Compound  Space group  Theory  ΔEf [eV atom⁻¹]
Cd5MgSe3Te3  Pm  DFT (r2SCAN)  -0.74
SnRh2Ba  R-3m  DFT (r2SCAN)  -0.50
CuW4Nb2Ta  R-3m  DFT (PBEsol)  0.11
Sn3Pt3Cu4Ag2  P3m1  DFT (PBEsol)  -0.14
Pd3NbTa  P4mm  DFT (PBEsol)  -0.38
TaZrSc2N4  P2/m  DFT (r2SCAN)  -1.93
Sn2W  Fddd  r2SCAN+rVV10  0.22
AgPd2Mg  F-43m  DFT (r2SCAN)  -0.35